Calculated properties

| compound | symmetry | case | theory | remark | result |
|---|---|---|---|---|---|
| ordered CdSe0.5Te0.5 | P3m1 | (0001) plane strained biaxially by +3% | PET-OMat-S (machine-learned potential) | - | V/N 34 Å^3/atom |
| SnSi2O6 | C222 | - | LDA | - | mass density 3.133 g/cm3; mean distance to the closest neighbouring atom 1.644 Å; lattice constant a 5.182 Å; b-axis length 9.478 Å; lattice constant c 5.845 Å; mean bond length between the Sn site and its 4 nearest neighbours 1.915 Å |
| Cd3SO6 | P21/m | - | HSE06@PBE | - | calculated smallest valence-to-conduction band gap at the same k-point 1.622 eV |
| MoPt5 | Cm | +3% biaxial strain in the (001) plane | MEAM (force field) | - | V/N 15 Å^3/atom |
| HfSnS3Se | P3m1 | uniaxial strain ε = -1.2% along [1-100] | rev-vdW-DF2 | doubtful | conduction-band effective mass 0.44 m_e |
| TiPt2NiSi4 | Pm | - | PBE | - | V/N 15 Å^3/atom |
| ordered W0.5Mo0.5Te2 | P-6m2 | (0001) plane strained biaxially by +1.5% | rev-vdW-DF2 | - | strain energy per atom 4.977 meV per atom; avg. in-plane stress (+ = tension) 2.151 GPa |
| Ga4PAsSb2 | Ama2 | - | MACE-MPA-0 (machine-learned potential) | - | wavenumber of the lowest-lying optical phonon at the Brillouin zone centre (negative if imaginary) 49.02 cm⁻¹ |
| 2H-SnS2 | P-3m1 | -2% uniaxial strain along [11-20] | SevenNet-l3i5+D3(BJ) (machine-learned potential) | - | V/N 22 Å^3/atom |
| WSeTe | Pm | (001) plane strained biaxially by +1% | PBE+D3(BJ) | - | lattice constant a 6.156 Å; b-axis length 3.402 Å; lattice constant c 13.26 Å; mass density 9.376 g/cm3; mean distance to the closest neighbouring atom 2.642 Å; shortest Te nearest-neighbour distance 2.703 Å |
| LuTaO4 | P1 | - | PBE | - | hole conductivity effective mass (directional harmonic mean) 2.953 m_e; E − E(P2/c ordering) 68.63 meV per atom |
| VN | P-6m2 | on the lattice of NbN | r2SCAN | doubtful | density of electronic states g(E) within roughly 0.2 eV on either side of the Fermi level 0.155 states/eV per atom |
| A15 Mo3Si | Pm-3n | +3% shear strain between [110] and [001] | PBEsol | - | strain energy per atom 4.899 meV per atom; shear stress 3.605 GPa |
| ordered Zr0.5Ti0.5Ge | Amm2 | uniaxial strain ε = -0.75% along [100] | PBE | - | density of electronic states g(E) within roughly 0.2 eV on either side of the Fermi level 0.451 states/eV per atom; strain energy per atom 0.346 meV per atom; σ (uniaxial, tension positive) -0.779 GPa |
| Mg6CdZnO8 | P2/m | +1.5% biaxial (010) strain at constant perpendicular cell length | PBEsol | - | strain energy per atom 4.629 meV per atom; avg. in-plane stress (+ = tension) 5.397 GPa |
| GaS | P63/mmc | NiAs-type input structure | PBE | - | density of electronic states g(E) within roughly 0.2 eV on either side of the Fermi level 0.284 states/eV per atom; average Fermi velocity 8.331 10⁵ m/s |
| In5GaP6 | P-4m2 | - | r2SCAN | - | conduction-band effective mass 0.09 m_e |
| gamma-TiAl | P4/mmm | - | PBEsol | - | density of electronic states g(E) within roughly 0.2 eV on either side of the Fermi level 0.897 states/eV per atom; average Fermi velocity 3.747 10⁵ m/s; total energy with respect to the P-6m2 structure -157.8 meV per atom |
| Pb2HfRuO6 | C2/m | - | r2SCAN+rVV10 | - | total magnetic moment per atom 0.2 μB/atom |
| hexagonal-diamond Ge | P63/mmc | (0001) plane strained biaxially by +3.6% | Tersoff (force field) | - | wavenumber of the lowest-lying optical phonon at the Brillouin zone centre (negative if imaginary) 102.5 cm⁻¹ |
| NaYbS2 | R-3m | +2% strain along [0001], no Poisson relaxation | HSE06 | 4f levels left out | calculated smallest valence-to-conduction band gap at the same k-point 4.288 eV |
| fluorite-type Al2Cu | - | (001) plane strained biaxially by -1% | PET-OMAD-S (machine-learned potential) | - | wavenumber of the lowest-lying optical phonon at the Brillouin zone centre (negative if imaginary) 264.7 cm⁻¹ |
| Mg2ZnO3 | I4/mmm | (001) plane strained biaxially by +0.75% | WC | - | calculated smallest valence-to-conduction band gap at the same k-point 3.282 eV |
| Ge2ZrTiO6 | Fm-3m | - | LAK | doubtful | hole conductivity effective mass (directional harmonic mean) 1.626 m_e |